Simulation summary

KTiO(OH)$_3$ (R3, No. 146)
functional: HSE06
ΔE$_f$: -1.88 eV/atom

Ni13Pd2 (P-1), (010) surface
functional: r2SCAN
workfunction: 4.48 eV

TlCaAl$_3$Si$_5$O$_{16}$ (P$\bar{1}$, No. 2)
functional: r2SCAN+rVV10
ρ: 3.35 g cm⁻³
energy above the convex hull of competing phases: 30 meV/atom
cohesive energy E$_c$: 6.36 eV/atom

RbNbTeO6 (Ima2)
functional: r2SCAN
ΔE$_f$: -2.08 eV/atom

Sc2TiO5 (P21/m), (001) surface
functional: r2SCAN
ionization energy: 6.35 eV

ordered Mg$_{0.25}$Zn$_{0.75}$Se (P$\bar{4}$3m, No. 215), carriers: holes
functional: HSE06 with spin-orbit coupling where it matters, at 300 K
hole density-of-states effective mass (HSE06): 1.20 mₑ

SrMg$_2$N$_2$ (P$\bar{3}$m1, No. 164)
functional: HSE06
calculated energy band gap: 2.96 eV

Ti11Ta9Ge6C16As2 (R-3m)
functional: r2SCAN
ΔE$_f$: -0.74 eV/atom

KMg$_2$RhSb$_3$O$_{11}$(OH) (P$\bar{1}$, No. 2)
functional: r2SCAN
net spin moment: 0.00 Bohr magnetons per atom

V$_5$O$_8$(PO$_4$)$_3$ (P$\bar{4}$, No. 81)
functional: r2SCAN+rVV10
self-trapping energy of the electron polaron: 0.38 eV
separation between the self-trapped electron level and the bottom of the conduction band: 1.01 eV

Tm$_3$AsSe$_2$ (Immm, No. 71)
functional: r2SCAN
remark: 4f levels left out
calculated energy band gap: 0.00 eV

Na$_3$Pr$_2$YO$_6$ (C2/m, No. 12)
functional: r2SCAN+rVV10
m*$_{DOS}$,e: 1.82 mₑ
DOS effective mass m$_d$* for holes: 10.77 mₑ
minimum CB to CB+1 separation ΔE$_{min}$ around the CBM: 0.43 eV
effective electron mass m$_n$* in the direction of lowest mass: 0.84 mₑ
electron effective mass in the heaviest direction: 1.18 mₑ
energy separation between the CBM and the opposite-spin conduction band edge: 0.00 eV